Calculated properties

Calculations on a surface Si atom (bonded to 3 Co and 3 Si, and to Ta of the adsorbate; level with the adsorbate-free surface's top heavy atom) beside intact adsorbed TaCl5 on bare CoSi2(111), ending in a Si-Co-Si trilayer (coverage 0.91 per nm²) with r2SCAN+rVV10 (remark: at best metastable, as a reacted form is lower) yield a Si-Co bond length (min) of 2.23 Å, a length of the longest silicon–cobalt bond of 2.24 Å, a shortest Si–Si bond of 2.58 Å, a Si-Si bond length (max) of 2.60 Å and a distance from surface Si to the bonded Ta atom of the adsorbate of 3.17 Å.